We ran rev-vdW-DF2//r2SCAN+rVV10 on the reaction ZnCl2* → Zn vacancy + ZnCl2(g) at a top Zn atom (originally bonded to 5 F) on ZnF2(101) slab (lateral cell area of 1.32 nm²) (remark: not checked against measurements; a state may be metastable) and found that its E_des of the etch product is 2.46 eV.